Calculations on Au-site Os at the energy barrier top for 1/6[11-2] shear on (111) in Au (space group Fm-3m) with DFT-r2SCAN yield a Bader charge on Os at the site closest to the fault plane of 0.34 e, a shortest interatomic distance from Os at the site adjacent to the fault plane (closest site) of 2.799 Å, a QTAIM charge of Os at a site remote from the fault of 0.31 e, a d_NN(Os) far from the fault of 2.864 Å and a V_rel (far from the fault) of -3.3 Å^3.